Simulation summary

According to rVV10, TaWS₃Se (Cm, monoclinic) has a ΔHf of -0.9 eV per atom.